ordered Hg0.5Zn0.5Se0.5Te0.25S0.25(11-20) surface (space group #160) (10.7 Å film) was studied in HSE06, where its ionization potential equals 5.9 eV.
Within HSE06@PBE, anatase-type ZrO2(110) surface (4.2 Å film) is found to have an ionization potential of 6.5 eV.
As measured, SiO2 (amorphous) has an ionisation energy of 9.4 eV. The (10-10) surface of α-quartz SiO2 (space group P3121) (7.2 Å film) was studied in HSE06@PBE, where its ionization potential equals 8.8 eV.
Within revTPSS, the (100) surface of Ba2Mn2OSe2F2 (space group I4/mmm) (4.2 Å film) is found to have an ionization potential of 4.1 eV.
Within PBE+D3(BJ), a two-dimensional structure of ordered Bi2S1.5Se1.5 (space group #12) (2 layers) is found to have an ionization potential of 5.7 eV.
Within LDA, a sheet of ZrTiSeS3O2 (remark: doubtful) is found to have an ionization potential of 5.4 eV.
Experimentally, Bi2Te3 (R-3m) has an ionisation energy of 5.3 eV (photoemission threshold). Within revPBE+D3(BJ), a two-dimensional structure of Bi2Te3 (space group #166) (2 layers) is found to have an ionization potential of 4.7 eV.
In the lab, SrF2 (Fm-3m) shows an ionisation energy of 10.96 eV (printed as work function, counted from valence band top). Within LDA, fluorite SrF2(110) surface (6.0 Å film) is found to have an ionization potential of 6.6 eV.
Ta2O5(010) surface (space group #59) (13.0 Å film) was studied in LDA, where its ionization potential equals 5.8 eV.
Within LDA, the (11-20) surface of InGaBAs3 (space group P3m1) (5.9 Å film) is found to have an ionization potential of 4.9 eV.
Within PBEsol, Ge2SiN4(010) surface (space group #11) (6.1 Å film) is found to have an ionization potential of 6.3 eV.
Within r2SCAN, ordered CdS0.25Se0.25Te0.5(11-20) surface (space group #160) (4.4 Å film) is found to have an ionization potential of 5.8 eV.
Within rev-vdW-DF2, a two-dimensional structure of GeTiO3 (space group #148) (2 layers) is found to have an ionization potential of 5.6 eV.
The (111) surface of vacancy-ordered double perovskite Cs2MoCl6 (space group Fm-3m) (12.2 Å film) was studied in r2SCAN, where its ionization potential equals 5.5 eV.
A sheet of BiInSe3 (space group C2/m) (2 layers) was studied in HSE06@PBE, where its ionization potential equals 5.9 eV.
Within LDA, Na3Cl2Br(110) surface (space group #139) (8.6 Å film) is found to have an ionization potential of 6.8 eV.